## BaCl2 (space group P-62m)
r2SCAN+rVV10 results
ab-plane hole mass: 3.4 m0
c-axis hole effective mass: 1.8 m0

## triclinic C16H22CdN4O8 (space group #2)
r2SCAN+rVV10 results
dE_g/dP: 29.8 meV/GPa
calculated band-gap deformation potential dE_g/d ln V: -0.69 eV
calculated dE_g^dir/d ln V: -1.13 eV
bulk modulus: 23.1 GPa

## monoclinic La3Al4Si2 (space group #12)
r2SCAN results
number of electrons in occupied 3p states per Si atom: 3.0
mean energy of the filled silicon 3p states measured from the Fermi level: -2.86 eV

## tetragonal ScTi3Rh12 (space group #123)
r2SCAN results
interband ε2 at 0.5 eV: 48
interband ε2 at 0.75 eV: 38
interband ε2 at 1 eV: 67
interband ε2 at 1.25 eV: 52
interband ε2 at 1.5 eV: 45
interband ε2 at 2 eV: 37

## monoclinic C7H5N4Tl (space group #15)
r2SCAN+rVV10 results
enthalpy of formation: 0.1 eV atom⁻¹

## monoclinic PbBi4S7 (space group #8)
r2SCAN shifted to the HSE06 gap + spin-orbit coupling results
calculated offset of the absorption onset above the band gap: 0.21 eV
direct optical absorption onset E_onset at 10 μm⁻¹: 1.68 eV
direct optical absorption coefficient α at λ = 589 nm: 30 per μm
ideal solar cell efficiency η (thickness L = 0.5 μm, direct absorption): 22.9 %

## MgZr3C (space group Pm-3m)
r2SCAN results
K0: 125 GPa

## monoclinic EuInGe2O7 (space group #5)
r2SCAN results
NN Ge–O separation: 1.74 Å
NN In–O separation: 2.13 Å
NN Eu–O separation: 2.28 Å

## Li2HfTiPd2In2 (space group P-4m2)
r2SCAN results
NN Li–In separation: 2.73 Å
NN Li–Ti separation: 2.73 Å
NN Pd–In separation: 2.76 Å
NN Ti–Pd separation: 2.76 Å
NN Hf–Pd separation: 2.79 Å

## monoclinic TaMo5 (space group #12)
r2SCAN results
modulus of elasticity in shear: 120 GPa
elastic modulus (E): 311 GPa
Poisson's ratio ν: 0.30
density: 11.4 g/cm^3
bulk modulus: 262 GPa
universal elastic anisotropy index: 0.24

## trigonal Li3LaBi2 (space group #164)
r2SCAN shifted to the HSE06 gap results
calculated offset of the absorption onset above the band gap: 0.76 eV
direct optical absorption onset E_onset at 10 μm⁻¹: 1.33 eV
direct optical absorption coefficient α at λ = 589 nm: 44 per μm
ideal solar cell efficiency η (thickness L = 0.5 μm, direct absorption): 4.2 %

## triclinic KTl2MnCl6 (space group #2)
r2SCAN+U+rVV10 shifted to the HSE06 gap results
static index of refraction (electronic only): 1.94
optical dielectric constant: 3.76
real refractive index (589 nm): 2.08
birefringence in the long-wavelength limit: 0.154
birefringence at 589 nm: 0.524
direct optical absorption onset E_onset at 1 μm⁻¹: 1.91 eV

## orthorhombic FeNiRh (space group #44)
r2SCAN results
average Bader volume of Fe: 10.1 Å³
average Bader volume of Ni: 11.6 Å³
average Bader volume of Rh: 15.8 Å³

## orthorhombic CaMnSiO4 (space group #63)
r2SCAN+U results
calculated minimum direct band gap: 3.83 eV

## triclinic Sr6MgW4O18 (space group #1)
r2SCAN+U results
hole effective mass mh* at 2° from [010]: 18 m0

## triclinic NiIn2Se4 (space group #1)
r2SCAN+rVV10 results
number of electrons in occupied 3d states per Ni atom: 8.5
occupied Ni 3d band center relative to the valence band maximum: -2.71 eV
number of electrons in occupied 5s states per In atom: 1.0
occupied In 5s band center relative to the valence band maximum: -6.27 eV
number of electrons in occupied 5p states per In atom: 1.6
number of electrons in occupied 4p states per Se atom: 4.6